First-principles data

At the r²SCAN on r²SCAN+rVV10 geometries level, one CH4 molecule in amorphous SiO2 of low density (at one cell's bottleneck, in a ring of 8 Si and 8 O atoms, centred 2.62 Å from the nearest atom of the undisturbed glass, closest contact H to O 2.31 Å) (remark: not checked against measurements; the glass is a bond-switching model) shows a bottleneck energy of the easiest permeation path through the glass, relative to the permeant in vacuum of 0.33 eV and a diffusion barrier (highest point on the lowest-barrier path through the glass, relative to the lowest-energy site) of 0.46 eV.